Simulation summary

| Formula | Symmetry | Functional | Remark | Energy per atom referenced to the C2-ordered phase with 33% unlike pairs [meV atom⁻¹] |
|---|---|---|---|---|
| monoclinic Se$_5$Te | P2, monoclinic | HSEsol | doubtful: it includes the strain energy of another functional's geometry | -7.106 |